| Crystal | Space group | System | Functional | Remark | Cu 2p BE shift referenced to the copper-on-gallium defect with charge -2 [eV] |
|---|---|---|---|---|---|
| zinc-blende gallium(III) arsenide | F4̄3m, #216 | vacancy–copper complex (V_{As}–Cu_{Ga}), charge +1, atom: Cu with 3 As at 2.30 Å, part of the defect | PBEsol ΔSCF on r²SCAN geometries | such values missed their lab check, which had only other elements; one k-point can split like atoms by about 0.3 eV | 0.77 |